the gas-phase ligand exchange Cu(P(CH3)3)Cp + Al(CH3)3 → Cu(P(CH3)3)(CH3) + Al(CH3)2Cp was studied in ωB97X-D3(BJ), where its Cu-C distance (reacting bond in the first reactant) equals 2.22 Å, its Cu-C Mayer bond order (reacting bond in the first reactant) equals 1.34, its Hirshfeld charge on the Cu in the first reactant equals 0.28 e, its Al-C distance (reacting bond in the second reactant) equals 1.96 Å, its Al-C Mayer bond order (reacting bond in the second reactant) equals 1.05 and its Hirshfeld charge on the Al in the second reactant equals 0.59 e.

Within ωB97X-D3(BJ), the product complex of the gas-phase protolysis Cu(P(CH3)3)Cp + HI → Cu(P(CH3)3)I + CpH (singlet) is found to have a Cu-C distance (bond that the reaction breaks) of 2.11 Å, a Cu-C Mayer bond order (bond that the reaction breaks) of 0.87, a H-I distance (bond that the reaction breaks) of 3.23 Å, a H-I Mayer bond order (bond that the reaction breaks) of 0.00, a Cu-I distance (bond that the reaction forms) of 2.49 Å and a Cu-I Mayer bond order (bond that the reaction forms) of 0.78.